When a Ge-on-Sn substitution (Ge_Sn) in Cu₃Sn₄O₁₂ in Im3̄, no. 204 (25% Ge doping) is calculated with r²SCAN, the density of states within about 0.4 eV of the Fermi energy is 0.229 states/eV per atom, the electron spin polarization in an energy window around EF is 88.39 %, the total magnetic moment per cell is 1 Bohr magnetons and the largest single-site spin moment (m_max) is 0.227 Bohr magnetons.
When a sheet of LiOH in P4/nmm (5 layers) is calculated with r²SCAN+D3(BJ), the energy of cleavage is 0.5 J m⁻².
When Cd substituting for In (site 1 of 4) in In4As3Sb in R3m (6.25% Cd) is calculated with GGA-PBEsol, the lattice parameter a is 4.357 angstrom, the c-axis lattice parameter is 43.30 angstrom, the mean dopant–neighbour distance over the 4 closest atoms is 2.706 angstrom and the relative change in volume per atom is -0.506 %.
When Ge₅STe₄ in Cm, no. 8 is calculated with r²SCAN, the calculated direct gap Eg,dir is 0.373 eV.
We ran PET-OMat-S (machine-learned potential) on TaNb₂N₃ in P6̄2m, no. 189 and found that its formation energy per atom is -1.1 eV per atom.
We ran LDA (VWN) on 2H-VS₂ in P6₃/mmc, no. 194 and found that its density of states within about 0.2 eV of the Fermi energy is 0.984 states/eV per atom and its largest single-site spin moment (m_max) is 0.006 Bohr magnetons.
When a 2D slab of AsN is calculated with DFT-LDA, the E_vac − E_VBM is 5.2 eV.
When the (110) surface of Mg3Zn2O5 in I4/mmm (8.5 Å film) is calculated with r²SCAN+D3(BJ)-ATM, the E_surf is 1.2 J m⁻².
When Zn₄Se₃Te in P3m1, no. 156 is calculated with PET-OMat-S (machine-learned potential), the polycrystalline shear modulus in the Voigt-Reuss-Hill approximation is 23.98 GPa, the polycrystalline Young's modulus (Hill) is 62.15 GPa, the elastic stiffness c11 is 84.73 GPa, the elastic stiffness c12 is 37.94 GPa, the elastic stiffness c13 is 27.61 GPa and the elastic stiffness c33 is 101.6 GPa.
We ran GGA-PBEsol on Sn2SiGeO8 in Immm and found that its calculated largest Eg near the Fermi energy is 1.417 eV and its calculated occupied-unoccupied gap is 1.417 eV.
We ran GGA-PBE on ZnWO4 in C2/c (remark: doubtful: it includes the strain energy of another functional's geometry) and found that its formation energy per atom is -1.9 eV per atom. Measurements on ZnWO4 (P2/c) find a formation enthalpy of -293 kcal/mol (298 K).
We ran WC on GdCoNi₄ in Cmmm, no. 65 and found that its calculated Eg is 0.0 eV.